orthorhombic CaZrO3(010)/orthorhombic FeP2(101) / r2SCAN+rVV10 / ideal work of separation (W_sep) 1.71 J/m2 / shortest film–substrate distance 1.70 angstrom / dipole-induced potential shift at the interface -1.33 eV
V(110)/rutile-type TiO2(101) interface / r2SCAN+rVV10 (remark: this method failed a lab check: a work of adhesion's change between two substrates) / separation work 3.32 J/m2 / work of adhesion Wad (at most 2γ_metal) 3.32 J/m2 / angle of contact 82.3 degrees